First-principles data

Formula; Symmetry; System; Theory; Remark; Result; measured
Sr3Pt2Ga; Cmcm; (041) surface; r2SCAN meta-GGA; -; surface energy 0.55 J m-2; -
In2V2O7; C2/m, #12; -; r²SCAN+U+rVV10; the magnetic order is undecided; net magnetic moment μ 0.18 μB per atom; -
ordered GaSb0.25As0.75; P-43m, #215; -; r²SCAN+rVV10; -; "modulus of rigidity 43 GPa; modulus of elasticity 108 GPa"; -
MgO; Fm-3m; -; an optimally tuned hybrid; -; theoretical bandgap 8.20 eV; band gap 7.83 eV